DFT results

Q: What does r²SCAN give for Zn2Ag2GeSiTe6 [#4]?
A: The calculated electronic band gap is 1.36 eV.

Task: estimate the Boltzmann equation in r2SCAN+rVV10, with Se's mass set to 32.1 result for zinc-blende CdSe [F-43m] (temperature: 300, mass of: Se, mass: 32.1).
Answer: off-diagonal share of the phonon thermal conductivity at 300 K from r2SCAN Boltzmann transport with one atomic species assigned a different mass 1.52 %, Γ_4ph/Γ_total of heat-carrying phonons at 300 K (r2SCAN, BTE, mass of one element changed) 43.2 %, mean free path above which phonons carry half of the heat at 300 K (Boltzmann transport equation, r²SCAN, altered mass for one element) 153.9 nm, lattice thermal conductivity along the a axis at 300 K from the Boltzmann transport equation in r2SCAN with the atomic mass of one element changed 9.03 W/(m K), κl,b (300 K, BTE, r2SCAN, mass substitution on one element) 9.03 W/(m K) and c-axis lattice thermal conductivity at 300 K from the Boltzmann transport equation in r2SCAN with the atomic mass of one element altered 9.03 W/(m K)

Task: estimate the r2SCAN, with a whole hole result for (NO)(B2F7) [P1] (element: O, hole: whole).
Answer: position of the first maximum in the first derivative of the full-core-hole O K-edge XAS spectrum 535.0 eV, position of the lowest-energy peak in the oxygen K-edge X-ray absorption spectrum calculated with a full 1s core hole 535.4 eV, full-core-hole (FCH) O 1s photoabsorption cross section at the lowest-energy peak 7.733 Mb and O K-edge XANES main peak position with a full core hole 535.4 eV

Q: What does strained cells' levels (r2SCAN, without spin-orbit coupling) give for V2O5 [C2/m]?
A: The CBM deformation potential E_def is 1.4 eV.

Task: estimate the r²SCAN result for the (111) surface plane of CaSr2SbO6 [#14].
Answer: electron work function 5.77 eV

Q: What does r²SCAN give for bismuth scandium oxide [#62]?
A: The rigidity modulus is 76 GPa and the Young modulus is 197 GPa.

Q: What does r2SCAN+rVV10 give for Zn2SrSb2 [#62]?
A: The energy above the lowest-energy combination of other phases is 18 meV atom⁻¹.

Q: What does r²SCAN give for the (110) surface of Cr3Ga [Fm-3m]?
A: The electron work function is 4.59 eV.

Q: What does r2SCAN+rVV10 give for the (101) surface plane of HgNaAsS4 [#82]?
A: The surface energy σ is 0.31 J/m2.

Task: estimate the r²SCAN result for AlCa2SbO6 [#14].
Answer: crystal density 4.90 g/cm3, energy above the lowest-energy combination of other phases -11 meV atom⁻¹ and cohesion energy 5.53 eV/atom

Q: What does r²SCAN give for TaSnS2 [#187]?
A: The magnetic moment is 0.00 μ_B/atom.

Q: What does r2SCAN+U give for V3CrSr4O12 [#65]?
A: The minimum optical vibrational frequency is 71 cm⁻¹.

Task: estimate the r²SCAN result for PaTh3C4 [#65].
Answer: volume 18.5 Å^3/atom

Task: estimate the HSE result for MoAs2Te2 [P3m1].
Answer: calculated electronic band gap 0.97 eV

Task: estimate the r²SCAN result for WMg6O8 [#65].
Answer: calculated Kane energy EP of the lowest direct interband transition 0.00 eV

Task: estimate the r²SCAN result for Ba3C6NF2 [#160].
Answer: B0 87 GPa